{"formula": "NaCl-type rubidium bromide", "xc": "HSE06@PBE", "calculated smallest valence-to-conduction band gap at the same k-point [eV]": 5.450, "experimental value": "band gap = 7.4 eV (rocksalt)"}
{"formula": "ScRh₃C", "sg": "Pm3̄m, No. 221", "xc": "r²SCAN", "remark": "doubtful", "E_f [eV atom⁻¹]": -0.58}
{"formula": "4H-Au", "sg": "P63/mmc", "xc": "LDA", "remark": "doubtful", "average Fermi velocity [10⁵ m/s]": 12.26}
{"formula": "YScGaN₃", "sg": "P3m1, No. 156", "xc": "PBEsol", "elastic tensor component C13 [GPa]": 100.2, "elastic tensor component C33 [GPa]": 378.7, "elastic tensor component C44 [GPa]": 80.53, "polycrystalline Poisson's ratio ν (Hill average)": 0.311, "longitudinal sound speed in the polycrystalline material [km/s]": 7.245, "polycrystalline transverse sound velocity [km/s]": 3.793}
{"formula": "BiTaTe₂Se₂", "case": "2D sheet", "xc": "LDA", "remark": "doubtful", "average DOS within approximately ±0.2 eV of the Fermi level [states/eV per atom]": 0.294}
{"formula": "W₃Se₅S", "case": "2D sheet", "xc": "PBEsol", "calculated VBM–CBM gap [eV]": 1.67}
{"formula": "GaAlN₂", "sg": "Pmn2₁, No. 31", "case": "+1.6% biaxial strain in (001), no Poisson relaxation", "xc": "PBE", "orientationally averaged effective hole mass (harmonic average) [m0]": 0.549, "energy relative to the unstrained structure [meV atom⁻¹]": 7.852, "average in-plane stress (tensile positive) [GPa]": 6.948}
{"formula": "YSc₂N₃", "sg": "P3̄m1, No. 164", "case": "+1.6% uniaxial strain parallel to [11̄00]", "xc": "PBE", "remark": "without LO-TO splitting", "top zone-centre optical mode [1/cm]": 595}
{"formula": "Ga₂SiTe", "sg": "P3m1, No. 156", "case": "-1% (0001) biaxial strain", "xc": "HSE06", "calculated VBM–CBM gap [eV]": 0.29}
{"formula": "CdZnAl₄O₈", "sg": "F4̄3m, No. 216", "case": "+1.5% uniaxial strain parallel to [110]", "xc": "PBE", "remark": "doubtful", "orientationally averaged effective hole mass (harmonic average) [m0]": 0.889}
{"formula": "CdInGaO₄", "sg": "R3m, No. 160", "xc": "PBEsol", "a-axis length [Å]": 3.378, "unit-cell parameter c [Å]": 27.04, "volumetric mass density [g/cc]": 6.730, "average nearest-neighbor distance [Å]": 2.037}
{"formula": "SiGe₅P₈", "sg": "Pm, No. 6", "xc": "r²SCAN", "remark": "doubtful: it includes the strain energy of another functional's geometry", "E_f [eV atom⁻¹]": 0.21}
{"formula": "CaAl₂HfO₆", "sg": "Imm2, No. 44", "case": "at 4 GPa", "xc": "PBE", "calculated VBM–CBM gap [eV]": 4.19}
{"formula": "MgYAuPb", "sg": "F4̄3m, No. 216", "case": "+1% (001) biaxial strain", "xc": "MS2", "cell volume per atom [Å^3/atom]": 22.9}
{"formula": "In₃Br₂I", "sg": "P6̄m2, No. 187", "xc": "PBEsol", "elastic tensor component C13 [GPa]": 20.58, "elastic tensor component C33 [GPa]": 35.70, "elastic tensor component C44 [GPa]": 12.04, "polycrystalline Poisson's ratio ν (Hill average)": 0.384, "longitudinal sound speed in the polycrystalline material [km/s]": 2.240, "polycrystalline transverse sound velocity [km/s]": 0.972}
{"formula": "Al₅GaN₆", "sg": "P4/mmm, No. 123", "xc": "LDA", "lowest q = 0 optical phonon frequency ν_opt (minus sign if imaginary) [1/cm]": 160.4}